Computed values

Q: What does LDA on r2SCAN+rVV10 geometries give for a free-standing (110) film of 8 cation layers cut from monoclinic (P21/c) HfO2 (with 3 H2O taken up on each face per 38 Å² cell) (remark: not checked against measurements)?
A: The total energy referenced to the bulk monoclinic (P21/c) crystal and isolated H$_2$O molecules at T = 0 K is -196.9 meV per cation.

Q: What does LDA on r2SCAN+rVV10 geometries give for a free-standing (110) film of 2 cation layers cut from tetragonal (P42/nmc) Hf0.5Zr0.5O2 (indexed on a 3.6 × 3.6 × 5.2 Å cell, Hf and Zr in alternate planes, with 2 H2O taken up on each face per 26 Å² cell) (remark: not checked against measurements)?
A: The total energy referenced to the bulk monoclinic (P21/c) crystal and isolated H$_2$O molecules at T = 0 K is -433.7 meV per cation and the ΔE$_{bulk}$ of the parent phase relative to the m-phase (P21/c) is 84.7 meV per cation.

Q: What does LDA on r2SCAN+rVV10 geometries give for a freestanding (112)-oriented tetragonal ZrO$_2$ (P42/nmc) thin film with a thickness of 8 cation layers (indices for (a, b, c) = (3.6, 3.6, 5.2) Å, 3 H$_2$O(ads) per 37 Å² on each side) (remark: not checked against measurements; it may have no barrier to the lower form; only metastable)?
A: The total energy referenced to the bulk monoclinic (P21/c) crystal and isolated H$_2$O molecules at T = 0 K is -80.7 meV per cation.